First-principles data

KCa11Sb6 (space group P4/nmm) by r2SCAN+rVV10 => bulk modulus 34 GPa